Simulation summary

Al2Lu (Fd-3m, No. 227), no deviation from stoichiometry / r²SCAN + transition-state theory with r²SCAN vibrations (remark: this method missed its lab check on diffusion in compounds; a lower path may exist) / Ea of the formula-unit net-transport diffusivity (not tracer) at 300 °C: 2.83 eV / log10 of the mass-transport (not tracer) diffusion coefficient of whole formula units in cm²/s at 100 °C: -39.7 / log10 of the mass-transport (not tracer) diffusion coefficient of whole formula units in cm²/s at 300 °C: -26.3 / log10 of the mass-transport (not tracer) diffusion coefficient of whole formula units in cm²/s at 400 °C: -22.6 / D0(formula unit), net transport, not tracer: 0.04 cm²/s / formula-unit diffusion activation volume for net mass transport, not tracer diffusion: 1.42 atomic volumes
first intermediate in the aqueous cleavage of the Si-Si bond of SiF3-SiH3 (a cluster model of silicon) by OH⁻, 3 further explicit waters, etchant at 1 mol/L, associative path; at this point: adduct / B3LYP-D4/C-PCM / length of the Si–Si bond to the leaving group: 2.346 Å / new-bond length d(Si–O): 1.856 Å / ∠(new ligand–central atom–leaving group): 92 degrees